PBEsol gives MgHgZn$_2$S$_4$ (space group P3m1, #156) a ΔE$_f$ of -0.79 eV/atom. PBEsol gives KYO$_2$ (space group P6$_3$/mmc, #194) a ΔE$_f$ of -2.83 eV/atom. LDA gives Pt$_3$Cu (space group I4/mmm, #139) (remark: doubtful: it includes the strain energy of another functional's geometry) a ΔE$_f$ of -0.05 eV/atom. HSE06 predicts that NaMgAs (space group P4/nmm, #129) has a ΔE$_f$ of -0.75 eV/atom. r2SCAN+D3(BJ) gives Y2InSbTe6 (space group Cm) a ΔE$_f$ of -0.94 eV/atom. rMS-RPBEl gives HfMnFe$_6$Al$_4$ (space group C2/m, #12) (remark: doubtful: it includes the strain energy of another functional's geometry) a ΔE$_f$ of -0.22 eV/atom. PBEsol predicts that Ba$_2$SrInN (space group P4/mmm, #123) has a ΔE$_f$ of -0.44 eV/atom. MACE-MPA-0 (machine-learned potential) predicts that LaZnSbN (space group R3m, #160) has a ΔE$_f$ of -0.78 eV/atom. r2SCAN+rVV10 gives ordered AlP$_{0.75}$As$_{0.25}$ (space group R-3m, #166) a ΔE$_f$ of -0.36 eV/atom. vdW-DF-cx predicts that BaSbAsBi (space group Cm) (remark: doubtful: it includes the strain energy of another functional's geometry) has a ΔE$_f$ of -0.50 eV/atom. r2SCAN predicts that Rb2SeF4Br2 (space group I4/mmm) has a ΔE$_f$ of -1.97 eV/atom. r2SCAN+SOC gives Ta$_2$ZnGa$_3$ (space group R-3m, #166) a ΔE$_f$ of -0.15 eV/atom. PBEsol predicts that MgPd$_3$Ag$_2$ (space group P-3m1, #164) has a ΔE$_f$ of -0.30 eV/atom. rev-vdW-DF2 predicts that Sc$_4$IrZn$_3$ (space group P4/mmm, #123) (remark: doubtful: it includes the strain energy of another functional's geometry) has a ΔE$_f$ of -0.59 eV/atom. r2SCAN predicts that MgCd$_3$S$_3$Se (space group Cm, #8) has a ΔE$_f$ of -1.00 eV/atom. LAK gives CaSc2Ru (space group P4/mmm) a ΔE$_f$ of -0.33 eV/atom. r2SCAN predicts that CuAu (space group P6/mmm, #191) has a ΔE$_f$ of 0.09 eV/atom. In experiments on CuAu (phase not stated), the formation enthalpy is -4.46 kcal/mol (298.15 K). LDA gives K$_4$AuBr$_2$Cl (space group P2/m, #10) a ΔE$_f$ of -1.67 eV/atom. HSE06 predicts that LaPdSiN (space group P4/nmm, #129) has a ΔE$_f$ of -1.24 eV/atom. r2SCAN gives Cs$_2$Pb$_2$O$_3$ (space group I2$_1$3, #199) a ΔE$_f$ of -1.40 eV/atom. HSE06 predicts that Ga$_2$Al$_2$AsBi$_3$ (space group P3m1, #156) (remark: doubtful: it includes the strain energy of another functional's geometry) has a ΔE$_f$ of -0.08 eV/atom. r2SCAN+D3(BJ)-ATM predicts that Al$_4$Se$_4$BrClI$_2$ (space group P1, #1) has a ΔE$_f$ of -1.14 eV/atom. SG4 predicts that TiW$_5$Sb$_2$ (space group P-4m2, #115) has a ΔE$_f$ of 0.17 eV/atom. HSE06 gives K$_4$Pd$_2$S$_3$O$_3$ (space group Cm, #8) a ΔE$_f$ of -0.64 eV/atom. r2SCAN gives Cs$_2$RbWBr$_6$ (space group Fm-3m, #225) a ΔE$_f$ of -1.37 eV/atom. PBEsol predicts that TaNb$_2$C$_2$ (space group Immm, #71) has a ΔE$_f$ of -0.64 eV/atom. PBEsol predicts that Ba$_2$La$_2$O$_2$Se$_3$ (space group C2/m, #12) has a ΔE$_f$ of -2.51 eV/atom. LDA predicts that AlZr$_2$Ti (space group P4/mmm, #123) has a ΔE$_f$ of -0.21 eV/atom. SevenNet-l3i5 (machine-learned potential) predicts that Ca$_2$AuCu (space group Fm-3m, #225) has a ΔE$_f$ of -0.45 eV/atom. LDA predicts that Na2AgSn (space group F-43m) has a ΔE$_f$ of -0.16 eV/atom. PET-OMAD-S (machine-learned potential) predicts that TiRhSn (space group P6$_3$/mmc, #194) has a ΔE$_f$ of -0.65 eV/atom. r2SCAN+rVV10 gives TiNbC$_2$ (space group Pmm2, #25) a ΔE$_f$ of -0.26 eV/atom.